Calculated properties

Within r2SCAN meta-GGA, PrMnGe [P4/nmm, tetragonal] (remark: 4f moments left out) is found to have a max. atomic moment of 3.93 μB, a magnetization of 0.00 T, an absolute value of the spin polarization at E_F of 0.00 % and a magnetic energy difference ΔE = E_other − E_FM (lowest-energy other order) of -172 meV per magnetic atom.
Ca2Mg2Zn15 [R-3m] was studied in r2SCAN meta-GGA, where its atomic volume equals 16 A^3/atom.
Within r²SCAN+rVV10, TlSb(PO4)2 [P-3] is found to have a bulk modulus B of 38 GPa.
MgGa2H8 [P-3m1, trigonal] was studied in r²SCAN+rVV10, where its formation energy from the elements equals 0.0 eV atom⁻¹.